DFT (r2SCAN) gives a (010)-oriented ZrTiTe₃ surface (P2₁/m) (5.7 Å thick film) an average nearest-neighbor distance ⟨dNN⟩ of 2.722 Å, a distance between the top and bottom atomic planes of the slab of 4.654 Å and a shortest interatomic contact of 2.582 Å.
DFT (PBEsol) predicts that a (110) surface slab of IrCu (~8 Å thick ({110} of the parent tetragonal lattice), outermost Cu replaced by Ni) has an average nearest-neighbor distance ⟨dNN⟩ of 2.469 Å, a distance between the outermost atomic planes of 5.549 Å and a nearest-neighbour separation between a substitutional atom and the host film of 2.418 Å.
hybrid DFT (HSE06) predicts that a (010)-oriented Mn₂HfWO₈ surface (Cmmm) (7.0 Å thick film) (remark: not the ground state) has an average nearest-neighbor distance ⟨dNN⟩ of 1.916 Å, a distance between the top and bottom atomic planes of the slab of 6.105 Å and a shortest interatomic contact of 1.802 Å.
DFT (r2SCAN) gives a (001)-oriented ε-Au₃In surface (10.3 Å thick film) an average nearest-neighbor distance ⟨dNN⟩ of 2.806 Å, a distance between the top and bottom atomic planes of the slab of 8.348 Å and a shortest interatomic contact of 2.790 Å.
DFT (PBEsol) gives a (100)-oriented LaCu₃P₂ surface (C2/m) (19.8 Å thick film) an average nearest-neighbor distance ⟨dNN⟩ of 2.417 Å, a distance between the top and bottom atomic planes of the slab of 18.22 Å and a shortest interatomic contact of 2.227 Å.
DFT (r2SCAN) gives the (001) surface of NbPt8 (I4/mmm) (5.9 Å film) an average nearest-neighbor distance ⟨dNN⟩ of 2.712 Å, a distance between the top and bottom atomic planes of the slab of 3.915 Å and a shortest interatomic contact of 2.681 Å.
DFT (r2SCAN) predicts that a (001)-oriented MgY₄Te₅ surface (I4/m) (9.1 Å thick film) has an average nearest-neighbor distance ⟨dNN⟩ of 2.943 Å, a distance between the top and bottom atomic planes of the slab of 6.483 Å and a shortest interatomic contact of 2.841 Å.
DFT (PBEsol) gives a (101)-oriented MnFe₂Ni₃ surface (P4/mmm) (7.2 Å thick film) (remark: doubtful) an average nearest-neighbor distance ⟨dNN⟩ of 2.413 Å, a distance between the top and bottom atomic planes of the slab of 6.235 Å and a shortest interatomic contact of 2.352 Å.
DFT (PBEsol) predicts that a (010)-oriented Pb₄SSeTe₂ surface (Cm) (6.6 Å thick film) has an average nearest-neighbor distance ⟨dNN⟩ of 2.807 Å, a distance between the top and bottom atomic planes of the slab of 4.558 Å and a shortest interatomic contact of 2.518 Å.
DFT (r2SCAN) predicts that a (010)-oriented Mn₃Ru₂CoAs₃ surface (Amm2) (16.5 Å thick film) has an average nearest-neighbor distance ⟨dNN⟩ of 2.460 Å, a distance between the top and bottom atomic planes of the slab of 15.41 Å and a shortest interatomic contact of 2.335 Å.
hybrid DFT (HSE06) predicts that a (112̄0)-oriented CdZn₃Se₂Te₂ surface (P3m1) (8.4 Å thick film) has an average nearest-neighbor distance ⟨dNN⟩ of 2.504 Å, a distance between the top and bottom atomic planes of the slab of 7.513 Å and a shortest interatomic contact of 2.387 Å.
DFT (r2SCAN) gives a (110)-oriented TiV₅Mn₄ surface (P4/mmm) (8.1 Å thick film) an average nearest-neighbor distance ⟨dNN⟩ of 2.392 Å, a distance between the top and bottom atomic planes of the slab of 6.154 Å and a shortest interatomic contact of 2.328 Å.